Computed values

At the r2SCAN meta-GGA level, a dilute S solute in Ti5Si2C3 MAX phase shows a heat of solution of S on C's site of -0.68 eV, a heat of solution of S on C's site at saturation of 1.97 eV and a change of volume by one atom of S on C's site of 8.2 Å³.